Computed values

Crystal & Symmetry & Case & Functional & Remark & Result \\
\hline
ZnAgAsO4 & Cmcm & - & r2SCAN & - & formation energy -1.19 eV/atom \\
α-Sr2VO4 & I4/mmm & +1.6% biaxial strain in the (100) plane & MACE-MPA-0 (machine-learned potential) & - & energy relative to the unstrained cell 3.844 meV/atom; mean in-plane stress, positive in tension 2.779 GPa \\
FeZnSn2O6 & R3 & - & TASK & - & magnetic moment 0.41 μB/atom \\
Li2BiSbSe4 & P2/m & - & PBEsol & - & formation energy -0.69 eV/atom \\
FePtNi4 & P2/m & - & PBEsol & - & volume 11.4 Å³/atom \\
FeBe3 & P4/mmm & - & HSE06 & not the ground state; doubtful: it relaxed to a cell whose proportions differ from the given one's by over 8% & density of states within about 0.4 eV of the Fermi level 0.243 states/eV per atom; highest zone-centre vibration of the computed cell 587.7 cm⁻¹; largest spin moment on one atom 2.347 μB \\
RaAg2Cl6 & Immm & - & PBEsol & - & density of states within about 0.2 eV of the Fermi level 0.383 states/eV per atom; shear modulus (Hill average) 7.59 GPa; Young's modulus (Hill average) 21.24 GPa; Poisson's ratio (Hill average) 0.399; longitudinal speed of sound in a polycrystal 3.135 km/s; transverse speed of sound in a polycrystal 1.286 km/s \\
TiMnTe4 & P-3m1 & - & HSE03 & - & magnetic moment 0.55 μB/atom \\
CdBe5S5Se & P3m1 & - & HSEsol & - & electron effective mass 0.63 m_e \\
CaSnSe2 & R-3m & - & PBEsol & doubtful & static dielectric constant 34.2 \\
MgCdRh2Ge & Cm & - & WC & doubtful: it includes the strain energy of another functional's geometry & energy of mixing from Mg2Rh2Ge and Cd2Rh2Ge in the Immm structure -12.28 meV/atom \\
CdHgZn2Te4 & P-4m2 & - & HSE06 & - & lattice constant a 4.483 Å; lattice constant c 12.76 Å; density 6.179 g/cm³; mean distance to the nearest neighbour 2.717 Å \\
In3GaPAs3 & Amm2 & - & r2SCAN & - & lowest optical phonon at the zone centre (negative if imaginary) 43.47 cm⁻¹ \\
Ru3RhSn8 & P422 & +1% biaxial strain in the (100) plane & HSEsol+SOC & - & computed band gap 0.00 eV \\
CdHOBr & P63mc & +4.5% biaxial strain in the (0001) plane, other dimensions held & r2SCAN & - & energy relative to the unstrained cell 25.05 meV/atom; mean in-plane stress, positive in tension 4.906 GPa \\
Ba2AlNbO6 & Fm-3m & - & HSE06 & - & volume 12.6 Å³/atom \\